Ti2SnO6 (space group C222) by WC => CBM effective mass 3.04 m_e
monoclinic ordered Sc0.5Al0.5BN2 (space group No. 6) by DFT (r2SCAN) => CBM effective mass 0.87 m_e
rhombohedral ordered K0.5Na0.5TaO3 (space group No. 146) by PW91 => CBM effective mass 2.93 m_e
BN (space group P-6m2), sheet, 1 layer by DFT (PBEsol) => CBM effective mass 0.93 m_e